ScTaN2 (space group P63/mmc), (0001) surface | r²SCAN+rVV10 | work function φ 3.57 eV
kesterite Ag$_2$ZnSnTe$_4$ | HSE06 | calculated E$_g$^dir 0.85 eV | calculated band gap including spin-orbit coupling 0.62 eV
K2C2O4 (space group Pbam) | HSE06 | calculated E$_g$^dir 4.43 eV
Ag2HgGeSe3S (space group Cm), (010) surface | r2SCAN (remark: on (010), next to Ag, Hg and Se) | r2SCAN energy of H$_2$ fragments coadsorbed on neighboring sites 0.30 eV
Sr$_7$ZnTa$_{32}$O$_{88}$ (space group P312) | r2SCAN | net magnetic moment μ 0.00 μB per atom
SnIr$_2$O$_6$ (space group C2/m) | r²SCAN+rVV10 | bulk modulus B 238 GPa
tetragonal SmCo9Si4 (110) (space group I4/mcm) | BEEF-vdW, on RPBE's structures | H adsorption energy (BEEF-vdW) -0.71 eV | S adsorption energy (BEEF-vdW) -2.64 eV | BEEF-vdW adsorption energy difference (H minus S) 1.93 eV
Cu$_2$HgSnSe$_2$S$_2$ (space group C2), Mg interstitial | a hydrogen-like model (on r²SCAN's band mass) (remark: a hydrogen-like estimate) | donor ionization energy 0.00 eV | depth of the defect's deepest level from the nearer band edge 0.02 eV
Ca$_2$YNbO$_6$ (space group P2$_1$/c), (11$\bar{1}$) face | r2SCAN | specific surface energy 1.24 J/m2
PtBe$_7$Sn$_8$As$_{16}$ (space group I$\bar{4}$) | r²SCANh | calculated band gap E$_g$ 0.00 eV
Fe6SnGe (space group P4/mmm) | r2SCAN | mass per unit volume 8.35 g cm⁻³ | decomposition energy ΔE$_d$ (compound minus competing phases) 100 meV/atom | cohesive energy of the solid 4.33 eV/atom | density of states at the Fermi energy 0.53 per eV per atom
GdZrCu4Si4 (space group P4/mmm) | r2SCAN | mass per unit volume 6.82 g cm⁻³ | decomposition energy ΔE$_d$ (compound minus competing phases) 15 meV/atom | cohesive energy of the solid 4.94 eV/atom | density of states at the Fermi energy 0.22 per eV per atom